crystal & method & result \\
\hline
CH$_3$CHCHC on the Al/Cu-terminated (101) facet of the θ phase of CuAl$_2$ & rev-vdW-DF2 & minimum bond length from adsorbed-species carbon to surface aluminum 2.00 angstrom; minimum bond length from adsorbed-species carbon to surface copper 2.06 angstrom; d$_{max}$(C-C) within the adsorbate 1.53 angstrom; d$_{max}$(C-H) within the adsorbate 1.11 angstrom \\
surface-bound CH$_3$CCHC(CH$_2$)O on aluminum-terminated NiAl(100) & rev-vdW-DF2 & minimum bond length from adsorbed-species carbon to surface aluminum 2.04 angstrom; minimum bond length from adsorbed-species oxygen to surface aluminum 1.91 angstrom; d$_{max}$(C-C) within the adsorbate 1.54 angstrom; d_C–O of the adsorbed species 1.35 angstrom \\